reaction Rh(EtCp)(cod)* + O* → Rh(EtCp)* + cyclo[CH(O)CH2CH2CHCHCH2CH2CH]* on Rh(111), cod: 1,5-cyclooctadiene by optB88-vdW//rev-vdW-DF2 (remark: this method puts whole depositions too far uphill) → energy change of the surface reaction, each species adsorbed on its own -0.78 eV